Calculated properties

Formula, Symmetry, System, Method, Remark, Result
Al/Co-terminated CoAl(110) with adsorbed cyclo-C(CCH)CCHCHCH, -, -, rev-vdW-DF2, this method missed its lab check, energy of formation from CH₄(g) and H₂(g) 7.72 eV
single copper atom substituted into the tungsten lattice 4.4 Å beneath the (110) face, -, -, RPBE on rescaled rev-vdW-DF2 geometries, the same calculation in rev-vdW-DF2 missed its lab check on pure metals, "E_sub (Cu replacing W, solid Cu and W as references) 1.45 eV"
H⁺ dissociation from aqueous [NbOF(OH)₃(H₂O)]⁻ to form [NbOF(OH)₄]²⁻, -, -, ωB97M-V/C-PCM//B3LYP-D4 with no outer waters and a literature proton hydration energy, the same calculation in ωB97M-V/SMD missed its lab check, pKa (25 °C) 16.0
the reaction Ir(Cp)* + O* → Ir(cyclo[CCHCHCHCH])* + OH* on Ir(111), -, -, optB88-vdW//rev-vdW-DF2, this method puts whole depositions too far uphill, "surface reaction energy ΔE, each adsorbate in its own cell 1.00 eV"
Sc-doped wurtzite AlN with Sc on 41.7% of cation sites, -, "(0001) film, ε_xx = ε_yy = +1%, single SQS cell (Al₂₈Sc₂₀N₄₈)", r²SCAN+rVV10, -, "volumetric mass density 3.407 g/cm3; ω_eff,⊥ of the polar phonons (⊥ c) 596 1/cm; effective polar phonon frequency along c 439 1/cm"
a free-standing (010) film of 6 cation layers cut from monoclinic (P21/c) HfO2, -, "at +1.5% biaxial strain, bare", r²SCAN+rVV10, not checked against measurements, "in-plane stress σ along the 5.16 Å cell vector (bulk reference at the same strain, + tensile, − compressive) 4.34 GPa; in-plane stress perpendicular to the 5.16 Å cell edge in the bulk crystal at the same strain (tensile positive) 3.24 GPa; magnitude of the in-plane shear stress along the 5.16 Å cell edge in the bulk crystal at the same strain 0.97 GPa; surface stress σ_s parallel to the 5.16 Å side of the cell (+ tensile, − compressive) 2.24 N/m; surface stress component perpendicular to the 5.16 Å axis (positive in tension) 7.77 N/m; absolute in-plane shear surface stress parallel to the 5.16 Å cell edge 0.26 N/m"
amorphous InGaZnO₄ quenched at 3 K/ps, -, "In atom (bonded to 6 O; 3.92 Å from the defect) (the lower in coupling of 2 such) at an O vacancy holding one H (charge +1; as H on metal; the missing O was bonded to 2 In and 1 Ga; nearest metals Ga at 1.8 Å, In at 2.0 Å, In at 2.4 Å, Zn at 3.2 Å and Zn at 3.3 Å)", r2SCAN, "such values missed their lab check, which had only other elements; a learned potential made the glass", C_Q(¹¹⁵In) -211 MHz; asymmetry parameter η of the electric field gradient tensor 0.15
the gas-phase dissociative ionization e⁻ + Se(SiMe3)2 → Se(SiMe3) + SiMe3⁺ + 2 e⁻, -, -, CCSD(T)//ωB97X-D3(BJ), not checked against measurements, thermochemical threshold at 0 K 9.84 eV
gas-phase dissociative ionization e⁻ + Se(NEtMe)(OH) → Se(OH) + NEtMe⁺ (rearranged) + 2 e⁻, -, -, PBE0-D3(BJ)//ωB97X-D3(BJ), not checked against measurements, thermochemical threshold at 0 K 7.44 eV
Au, Fm-3m, Sb on Au's site, r2SCAN, the same calculation in PBEsol missed its lab check, "relaxation volume 7.0 Å3; slope of the defect formation energy versus biaxial strain in the (111) plane (tensile positive) -36 meV/%; strain coefficient of the formation energy for uniaxial stress along [100], tension positive -4 meV/%"
splitting of an adsorbed NHNH molecule into 2 NH adspecies on Rh(211), -, -, harmonic transition-state theory on r²SCAN+rVV10//rev-vdW-DF2, the same calculation in rev-vdW-DF2 missed its lab check on barriers; the slab's lower magnetic state isn't used, log10 of the forward rate constant in s⁻¹ at 200 °C 5.3; log10 of the forward rate constant in s⁻¹ at 300 °C 6.8; log10 of the forward rate constant in s⁻¹ at 400 °C 7.8; log10 of the backward rate constant in site⁻¹ s⁻¹ at 300 °C and unit coverages -3.5; common logarithm of the reaction probability per molecule striking the surface from the gas at 300 °C 0.0
gas-phase conversion of SiBr₄ to SiBr₃OCH₃ via protonolysis by CH₃OH with release of HBr, -, -, ωB97M-V//ωB97X-D3(BJ), -, molar reaction enthalpy Δ_rH at T = 298 K -37.3 kJ/mol; Gibbs free energy change for the reaction at 100 °C and 1 bar -37.6 kJ/mol; Gibbs free energy change for the reaction at 200 °C and 1 bar -37.5 kJ/mol; Gibbs free energy change for the reaction at 300 °C and 1 bar -37.6 kJ/mol; Gibbs free energy change for the reaction at 400 °C and 1 bar -37.7 kJ/mol
P21/c monoclinic phase of ZrO₂ with Ge dopants occupying 12.5% of cation sites, -, "no applied stress, one SQS realization with cell contents Zr₂₈Ge₄O₆₄", r2SCAN, not checked against measurements; the monoclinic phase is strongly distorted, "shortest pseudocubic lattice parameter 5.116 Å; pseudocubic lattice parameter b_pc, with a_pc ≤ b_pc ≤ c_pc 5.123 Å; longest pseudocubic lattice parameter 5.373 Å"
amorphous HfAl2O5, -, "reaction Hf-O + H2O → Hf-OH + H-O of one molecule with one Hf-O bond, at one 2.08 Å bond picked as typical, with the attacked Hf bonded to 7 O, and the leaving O to 1 Al and 3 Hf at angles of 100°, 100° and 115° to the bond", r²SCAN+rVV10, a learned potential made the glass, theoretical electronic gap of the cell at k = 0 before the gas molecule enters 4.72 eV
SiMe2(NMe2)2 adsorbed on bare Ta(110), -, "molecular adsorption, coverage 0.81 nm⁻²", r²SCAN+rVV10, "at best metastable, as a reacted form is lower in r2SCAN+rVV10", "total Bader charge summed over the adsorbate atoms, net of nuclear charge -0.19 e; ΔΦ_ads -1.85 eV"
"polar o-Hf₀.₅Zr₀.₅O₂ (Pca2_1) with a cation sublattice that is 12.5% W and 6.25% vacant, the vacancies compensating the W", -, "zero stress, single Zr₁₄Hf₁₂W₄O₆₄ SQS cell, homogeneous polarization switching with polar and spacer layers interchanged", r²SCAN+rVV10, this method missed its lab check; the polar phase is strongly distorted; real films switch at far lower fields, "intrinsic switching field from the maximum slope of the energy path, forward 13.6 MV/cm; backward intrinsic coercive field (maximum-slope estimate from the switching path) 4.1 MV/cm"
neutral Fe atom interacting with a neutral Sb atom in vacuum, -, "lowest state found, positive when the dipole vector (− to +) points toward Sb", scalar-relativistic r²SCAN, -, dipole moment at R = 1.3 Å -0.77 D; dipole moment at R = 1.4 Å 0.08 D; dipole moment at R = 1.5 Å -0.52 D; dipole moment at R = 1.6 Å -0.93 D; dipole moment at R = 1.8 Å -1.77 D; dipole moment at R = 2 Å -2.70 D
non-crystalline SiO₂ with 4.1 surface OH groups per square nanometer, -, "H2O adsorbed on a full inhibitor layer of (dimethylamino)trimethylsilane (bound by SiMe3(NMe2) + H* → SiC3H9* + C2H7N; 2.8 per nm²), at a gas pressure of 10 Pa, in a 1.45 nm² simulation cell", transition-state theory on ωB97M-V//r²SCAN+rVV10, r2SCAN+rVV10 missed its lab check on layers' densities and losses; one patch of a glass that a learned potential made; the slab has a lower form, "log10(equilibrium coverage) of the molecularly adsorbed species at 250 °C, as a fraction of sites and with reactions neglected -6.4"
dissociation of adsorbed Ta(NH₃)Br to adsorbed TaBr and NH₃ on N-terminated ε-TaN(10-11), -, -, RPBE//rev-vdW-DF2, this method puts whole depositions too far uphill, "surface reaction energy ΔE, each adsorbate in its own cell -0.40 eV"
β-Si₃N₄(0001) termination carrying 6.0 NH₂ + 6.0 NH per nm², -, "surface N atom (bonded to H and Si, and to W of the adsorbate; accepting an H bond from N, donating an H bond to N; level with the adsorbate-free surface's top heavy atom) beside the adsorbed product of the step N-H* + W(NtBu)2(NMe2)2 → N-W(NtBu)2(NMe2)* + HNMe2, at a coverage of 0.67/nm²", PBEsol ΔSCF on r²SCAN+rVV10 geometries, "its lab check passed, but had no case like this; the product may have lower forms", "N 1s core-level binding energy (CLBE, from the surface's pre-adsorption vacuum level, aligned to one measured peak) 401.01 eV; XPS chemical shift of N 1s from the substrate component 0.46 eV"
Pt(111)/wz-Al₀.₆₇Sc₀.₃₃N(0001)/Pt(111) heterostructure under short-circuit conditions, -, "8 cation planes thick, ordered alloy with zigzag chains of the rarer cation, at -2% biaxial strain, fcc Pt strained to fit the film, abrupt single-domain model, planes counted from the interface that the polarization points away from", r²SCAN+rVV10, not checked against measurements, mean net Bader charge on the cations of cation layer 7 2.22 e; mean net Bader charge on the cations of cation layer 8 2.18 e
the reaction Ni(CO)4* → Ni(CO)3* + CO* on Al/Ni-terminated NiAl(110) precovered with 6.4 CO per nm², -, 0.94 nm² cell, r²SCAN+rVV10//rev-vdW-DF2, the same calculation in rev-vdW-DF2 missed its lab check on clean surfaces' barriers; any barrier to entering the layer is left out, "transition-state level on the energy profile, with the gas-phase reactant as zero -0.23 eV"
Si(100)-(2×1) with F-saturated dimers (1 F on each dimer Si), -, "one impact of a neutral 25 eV Ar atom, incident along the normal, aimed at a point 0.1 Å from the highest atom, which is F, on a line that passes 0.11 Å from F 1.5 Å above the top and 0.60 Å from Si at the top, slab at 0 K", RPBE on r²SCAN geometries, "not checked against measurements; one trajectory, not a mean", "ΔE from the pre-impact slab and free projectile to the relaxed slab and everything that left it, at rest 3.01 eV"
cubic RhAl, "Pm-3m, #221", paired Rh and Al vacancies, r2SCAN, not checked against measurements, association energy (energy cost of separating the pair) for Al vacancy and Rh vacancy -0.21 eV